missing O atom with 2 F atoms added, near the boundary of amorphous HfO2 on amorphous InGa3Zn2O8, distance from interface 1 into the amorphous HfO2: 2.0 Å
functional: HSE
remark: one site in one model
net spin magnetic moment in charge state +1: 1 μ_B
largest atomic Hirshfeld spin population, on O, charge state +1: 0.49 μ_B

interstitial H near the interface of HfO2/SiO2 on Si0.75Ge0.25(001) strained to Si, 0.5 Å into the Si0.75Ge0.25 from interface 4, the lower (001) face of Si0.75Ge0.25 against SiO2, bonded to 1 Si at charge +1, bonded to 1 Si at charge -1
functional: HSE
remark: one site in one model
net spin magnetic moment in charge state -1: 0.00 μ_B
shortest interatomic distance from the H atom to a bonded neighbour, Si, charge state -1: 1.547 Å
intrinsic atomic orbital (IAO) partial charge of H in charge state -1: -0.23 e